crystal	symmetry	system	method	remark	result	experiment
planar-constrained hexagonal h-GaN with 8.33% of the cations replaced by B	-	clamped to the wurtzite phase's (0001) plane at +3% biaxial strain, one quasi-random Ga44B4N48 cell	PBEsol	not checked against measurements	unit-cell parameter a 3.224 angstrom; unit-cell parameter c 4.921 angstrom	-
wurtzite GaN doped with 8.33% Er on the cation sites	-	stress-free, one quasi-random Ga44Er4N48 cell	r2SCAN	not checked against measurements	unit-cell parameter a 3.235 angstrom; unit-cell parameter c 5.221 angstrom	-
polar orthorhombic (Pca21) ZrO2 with Si on 3.12% of the cation sites	-	stress-free, one quasi-random Zr31SiO64 cell	r2SCAN+rVV10	not checked against measurements	unit-cell parameter a 5.284 angstrom; cell parameter b 5.049 angstrom; unit-cell parameter c 5.070 angstrom	-
zinc-blende GaN co-doped with 8.33% Be on the cation sublattice and 8.33% O on the anion sublattice	-	stress-free, one quasi-random Ga44Be4N44O4 cell	r2SCAN	not checked against measurements	unit-cell parameter a 4.458 angstrom	-
Ru2Al3	I4/mmm	-	r2SCAN	-	a-axis lattice constant 3.077 angstrom; c-axis length 14.286 angstrom	-
rutile TiO2 with 4 Al for Ti and 4 Sb for Ti in 8 formula units	-	lowest arrangement found, stress-free, space group P-421m, the ideal rutile cell's axes a ≤ b	r2SCAN+rVV10	not checked against measurements	cell parameter a 4.529 angstrom; unit-cell edge length b 4.529 angstrom; c-axis length 2.977 angstrom; volume per formula unit 30.53 Å3	-
3C-carborundum	-	-	PBEsol	-	a-axis lattice constant 4.358 angstrom	a = 4.36 Å (β, cubic, 300 K)
Pca2₁ HfO<sub>2</sub> with 3.12% Ca on cation sites, compensated by vacancies on 1.56% of O sites	-	(111) film at -1% biaxial strain, one quasi-random Hf31CaO63 cell	r2SCAN+rVV10	not checked against measurements	unit-cell parameter a 5.212 angstrom; cell parameter b 5.005 angstrom; unit-cell parameter c 5.047 angstrom	-